DFT results

RhSb$_{5}$Ti$_{10}$ (space group I422) / r2SCAN / Bader volume averaged over Ti sites: 12.6 Å^3 / Bader volume averaged over Rh sites: 23.3 Å^3 / Bader volume averaged over Sb sites: 27.9 Å^3